anatase TiO2 with 2 In for Ti and 2 interstitial H in 8 formula units, lowest arrangement found, stress-free, space group P1, the ideal anatase cell's axes a ≤ b; r2SCAN+rVV10 (remark: this method missed its lab check); relative contribution of the soft mode to the lattice dielectric constant along a: 0.28
perovskite-phase SrTiO3, (001) film at 0% biaxial strain, space group Cc, pseudocubic axes a ≤ b; GGA-PBEsol (remark: the same calculation in r2SCAN+rVV10 missed its lab check; functionals disagree on how polar it is; the cell is polar, so this may be a frozen ferroelectric's response; its symmetry isn't settled; r2SCAN+rVV10 missed a lab check of how strain shifts anatase's soft mode; omits the quantum motion that keeps real SrTiO3 non-polar); relative contribution of the soft mode to the lattice dielectric constant along a: 0.25; ratio of the soft-mode dielectric strength to the ionic permittivity along b: 0.25